| crystal | symmetry | system | theory | remark | result |
|---|---|---|---|---|---|
| amorphous indium gallium zinc oxide with an atomic ratio of In:Ga:Zn = 1:1:2 | - | O atom (bonded to 3 In and 1 Zn; 3.01 Å from the defect) at an O vacancy (charge +2; the missing O was bonded to 1 Ga and 2 Zn; nearest metals Zn at 1.9 Å, Zn at 2.1 Å, Ga at 2.6 Å, Ga at 3.1 Å and Zn at 3.2 Å) | HSE06 on r2SCAN geometries | such values missed their lab check; a learned potential made the glass | NQCC C_Q for ¹⁷O 3.79 MHz |
| reaction Al(C2H5)3Cl* + RuCl3* → Al(C2H5)2Cl* + Ru(C2H5)Cl3* on the Al-terminated RuAl(100) surface | - | - | optB88-vdW//rev-vdW-DF2 | this method puts whole depositions too far uphill; a pose with a barely broken bond is lower; a bond is so stretched that an adsorbate may be little more than its pieces | reaction energy with each species adsorbed separately -0.80 eV |
| cod adsorbed on Rh(111) | - | cod: 1,5-cyclooctadiene | rev-vdW-DF2 | - | ΔE<sub>ZPE</sub>,ads -0.07 eV; net charge of the adsorbed species by Bader analysis -0.07 e; ΔΦ<sub>ads</sub> at an area of 1.01 nm² per adsorbate -1.43 eV; highest adsorbate normal-mode frequency (harmonic approximation) 2971 cm^-1 |
| monoclinic HfO<sub>2</sub> | P2<sub>1</sub>/c | O<sub>i</sub>-Ti<sub>Hf</sub>, ground-state structure at each charge state q | DD-r2SCAN | not checked against measurements | algebraically smallest eigenvalue of P<sub>ij</sub>, the elastic dipole tensor, in the -2 charge state with E<sub>F</sub> at the valence-band edge (positive if the crystal expands) -9.9 eV; elastic dipole P<sub>mid</sub> (intermediate eigenvalue, positive for outward expansion of the crystal), charge -2, E<sub>F</sub> = VBM -6.7 eV; highest principal component of the elastic dipole tensor, P<sub>max</sub> (charge state -2, Fermi level at the valence band maximum, positive for expansion of the host) 4.7 eV |
| one Ir atom on free-standing monolayer 1H-MoS2 with two neighbouring S vacancies in the upper face | - | - | HSE06+rVV10 on r2SCAN+rVV10 geometries | the same calculation in r2SCAN+rVV10 missed its lab check | E<sub>ads</sub> at the most favorable site, referenced to the isolated atom, positive for binding 5.50 eV; energy at the most stable site relative to an adatom on the pristine sheet -2.48 eV |
| amorphous Ga-Zn oxide (Ga:Zn = 1:2) | - | O atom (neighbours Ga at 1.82 Å (which has 4 O), Ga at 1.89 Å (4 O), Zn at 1.93 Å (4 O); 3.48 Å from the defect) at interstitial H (charge -1; as H on metal; nearest metals Zn at 1.7 Å, Zn at 1.7 Å, Zn at 2.8 Å, Ga at 2.8 Å and Zn at 3.1 Å) | HSE06 ΔSCF on r2SCAN geometries | not checked against measurements; a learned potential made the glass; usually not the lowest form at this charge; without the cell's charged background, about 0.2 eV higher per unit of positive charge | O 1s XPS binding energy shift vs. the mean over O atoms in the defect-free film 0.04 eV |
| SnO2 (P42/mnm) with Mo on 6.25% of the Sn sites (1.7×10²¹ cm⁻³) | - | periodic array of neutral dopants, at the undoped r2SCAN lattice, no spin-orbit coupling | LAK on r2SCAN geometries | not checked against measurements | theoretical mean energy of the second-lowest majority-spin impurity band in the gap (above the valence band edge) 2.11 eV; theoretical bottom of the second-lowest majority-spin impurity band in the gap (above the valence band edge) 2.07 eV; theoretical top of the second-lowest majority-spin impurity band in the gap (above the valence band edge) 2.16 eV; filling of the second-lowest majority-spin impurity band in the gap 100 %; share on Mo of the second-lowest majority-spin impurity band in the gap 71 %; neighbor-atom character around Mo of the second-lowest in-gap impurity band in the majority-spin channel 19 % |
| wurtzite-structure GaN containing 16.7 at.% zinc and 16.7 at.% germanium relative to total cations | - | fully relaxed Ga<sub>32</sub>Zn<sub>8</sub>Ge<sub>8</sub>N<sub>48</sub> supercell, one special quasi-random structure | DFT (LDA) | not checked against measurements | longitudinal wave velocity along the c axis at constant electric displacement 7.94 km/s |
| Si(100)-(2×1):Cl with one Cl on each dimer atom | - | etch step (*Si)SiCl3 → *SiCl + SiCl2(g) (SiCl2 leaving; once the site has reacted with 2 Cl2), surface area of 1.18 nm² per cell | rev-vdW-DF2//r2SCAN+rVV10 | not checked against measurements; includes the strain of a crowded layer | reaction energy excluding product desorption 0.42 eV |
| a-In-Ga-Zn-O with an In:Ga:Zn atomic ratio of 1:2:1 | - | - | DD-PBE0 | a learned potential made the glass; larger cells give narrower gaps | theoretical band gap with tail states 3.80 eV |
| 4H-SiC | - | Be<sub>C</sub>, quasi-cubic C site, spin moment 2 μB in charge state 0 and 1 μB in charge state -1 | DD-r2SCAN | the same atoms are lower as another defect; the spin is unsure; such values missed their lab check | lattice relaxation energy in charge state 0, starting from the relaxed structure of charge state -1 0.45 eV; Huang–Rhys factor on the q = 0 potential energy surface, starting from the q = -1 structure 7.8; energy of the effective phonon mode at charge 0, 1D configuration coordinate for the 0/-1 transition 51 meV; lattice relaxation energy in charge state -1, starting from the relaxed structure of charge state 0 0.44 eV; Huang–Rhys factor on the q = -1 potential energy surface, starting from the q = 0 structure 7.7; energy of the effective phonon mode at charge -1, 1D configuration coordinate for the 0/-1 transition 51 meV |
| gas-phase reaction SbH2(tBu) → SbH + isobutane | - | - | ωB97M-V//PBE0-D3(BJ) | not checked against measurements | molar enthalpy of reaction, Δ_rH_m, at 298 K 61.3 kJ/mol; Gibbs free energy of reaction at 298 K and 1 bar 20 kJ/mol; Gibbs free energy of reaction at 500 K and 1 bar -8 kJ/mol; Gibbs free energy of reaction at 700 K and 1 bar -34 kJ/mol |
| TiSi2 | Fddd | free-standing 0.64 nm thick (001) film, with a the shortest axis and c the longest, 3 atomic layers, with 5.1 Cl atoms/nm² adsorbed in an ordered layer on the top face, 300 K, current along [1-10] | DFT-r2SCAN | not checked against measurements | width-normalised Sharvin conductance G<sub>Sh</sub>/W 4.99 G₀/nm; G<sub>ballistic</sub>/A 0.605 ×10¹⁵ S/m²; area-normalized ballistic conductance relative to bulk 0.973; conductivity ratio σ/σ<sub>bulk</sub> assuming equal, constant relaxation times 0.456; ballistic conductance relative to the clean film along the same crystal direction 1.22 |
| gas-phase reaction Pt(CH3)2(cod) → Pt(cod) + C2H6 | - | cod: 1,5-cyclooctadiene | r2SCAN+rVV10//PBE0-D3(BJ) | not checked against measurements | 298 K enthalpy of reaction 202.3 kJ/mol |
| Cu<sub>2</sub>As | P4/nmm | r²SCAN geometry | HSE06 + Boltzmann transport with a constant mean free path | the same calculation in r2SCAN missed its lab check | ordinary R<sub>H</sub> (B ∥ a, B → 0, 295 K) 0.303 ×10⁻¹⁰ m³/C; ordinary Hall resistivity per unit field ρ<sub>H</sub>/B at 295 K for weak B along c (negative for electron-like conduction) 1.60 ×10⁻¹⁰ m³/C; ordinary R<sub>H</sub> at 295 K (low-field limit, directional average, negative if electron-like) 0.735 ×10⁻¹⁰ m³/C |
| non-crystalline Ga-Zn oxide of metal composition Ga:Zn = 1:5 | - | Zn atom (neighbours O at 1.83, 1.91 and 2.09 Å; nearest metal Ga at 2.79 Å; 1.91 Å from the defect) at an O vacancy (charge +1; the missing O was bonded to 1 Ga and 3 Zn; nearest metals Ga at 1.7 Å, Zn at 1.9 Å, Zn at 2.5 Å, Zn at 2.7 Å and Ga at 3.2 Å) | DFT-r2SCAN | not checked against measurements; a learned potential made the glass; the isotropic part lacks core polarization; this form is never the stable one in HSE06 | a<sub>iso</sub>(⁶⁷Zn) 27.2 MHz; ⁶⁷Zn hyperfine principal value (smallest in magnitude) 17.5 MHz; principal value of A(⁶⁷Zn) with the second-largest magnitude 24.8 MHz; principal ⁶⁷Zn hyperfine coupling constant of largest magnitude 39.3 MHz |
| pristine Ir(111) | - | C atom (bonded to 3 H and N; one of 6 alike) of intact adsorbed HfCp(NMe2)3, surface concentration Γ = 0.98 nm⁻² | PBEsol ΔSCF on r2SCAN+rVV10 geometries | its lab check passed, but had no case like this | carbon 1s electron binding energy below the Fermi level after calibration against a single experimental peak 285.22 eV |
| P42/nmc tetragonal HfO<sub>2</sub> containing 6.25% magnesium and 12.5% tantalum on the metal sites | - | fully relaxed Hf<sub>26</sub>Ta<sub>4</sub>Mg<sub>2</sub>O<sub>64</sub> supercell, one special quasi-random structure | DFT-PBEsol | not checked against measurements; the tetragonal cell is distorted, and is tetragonal only on average | min(a<sub>pc</sub>, b<sub>pc</sub>, c<sub>pc</sub>) 5.027 Å; intermediate pseudocubic lattice parameter 5.045 Å; maximum pseudocubic lattice parameter 5.163 Å |
| CH<sub>3</sub>CH(O)CH<sub>2</sub>N(CH<sub>2</sub>)CH<sub>2</sub>* → CH<sub>3</sub>CH(O)CH<sub>2</sub>NCH<sub>2</sub>* + CH<sub>2</sub>* over Ni-terminated δ-Ni<sub>2</sub>Si (100) (b < a < c) | - | - | optB88-vdW//rev-vdW-DF2 | the same calculation in rev-vdW-DF2 missed its lab check | forward barrier E<sub>a</sub>,fwd, referenced to the adsorbed reactant 1.34 eV |
| tetragonal (P42/nmc) Hf0.5Zr0.5O2 with Ta on 6.25% of the cation sites and N on 3.12% of the anion sites | - | stress-free, one quasi-random Hf15Zr15Ta2O62N2 cell | r2SCAN+rVV10 | - | average Bader charge per Ta atom 2.90 e; average Bader charge per Hf atom 2.73 e; average Bader charge per Zr atom 2.69 e; average Bader charge per O atom -1.35 e; average Bader charge per N atom -1.64 e |
| amorphous SiO<sub>2</sub> with 4.1 OH/nm² | - | reaction O-H* + RuCpEt(CO)2 → O-RuEt(CO)2* + CpH (RuCpEt(CO)2 = dicarbonyl(cyclopentadienyl)(ethyl)ruthenium), A = 1.45 nm² per cell | rev-vdW-DF2//r2SCAN+rVV10 | not checked against measurements; one patch of a glass that a learned potential made; the reference surface relaxed to a lower form; the slab has a lower form | adsorbed-product state energy with respect to the isolated reactants 0.20 eV; overall reaction energy, separated reactants to separated products 1.02 eV; net reaction energy with reactants and products at infinite separation and the surface annealed 0.84 eV; E<sub>des</sub> of the gaseous product 0.82 eV |
| Al7BN8 | Cm | Mo on Al's site, an ordered alloy, on the 4b site with 4 N neighbours at a mean 1.90 Å, with the pure elements as reservoirs | DFT-HSE06 | a hybrid suits this metal reservoir poorly; not checked against measurements | E<sub>form</sub> at the VBM (q = -1) 8.78 eV; E<sub>form</sub> at the VBM (q = -2) 12.82 eV; E<sub>form</sub> at the VBM (q = -3) 17.82 eV |
| (CH3)3SiCl adsorbed on the clean MgO(100) surface | - | coverage 0.71 per nm², reacted: split into SiC3H9 (on O) and Cl (on Mg), 1 Si-Cl bond opened | rev-vdW-DF2//r2SCAN+rVV10 | not checked against measurements; other products may be lower | reactive adsorption energy from the gas (negative if exothermic) -0.69 eV |
| bare Pt(111) | - | one impact of a neutral 6.8 eV Xe atom, incident at 30° from the normal, on a line that passes 0.41 Å from Pt at the top and 0.81 Å from Pt 2.3 Å below the top, slab at 0 K | r2SCAN molecular dynamics | not checked against measurements; one trajectory, not a mean | no. of slab bonds still broken at the end 0.00 |